Computed values

Within MACE-MPA-0 (machine-learned potential), intermetallic Ag2CuIn in Pmm2 (remark: doubtful: it relaxed to a cell whose proportions differ from the given one's by over 8%) is found to have a lowest optical-branch frequency at the BZ center (negative for an imaginary mode) of 80.83 1/cm.